Calculated properties

[DFT-PBE] orthorhombic LiGaSSe in #24: conduction-band effective mass = 0.29 m₀
[PBE+D3(BJ)] hexagonal InGaSSe in #187, -3% uniaxial deformation along [0001], cell otherwise fixed: mean nearest-neighbour distance = 2.503 angstrom, minimum first-shell distance around S = 2.401 angstrom, longest S–X distance (X = first-shell neighbor) = 2.401 angstrom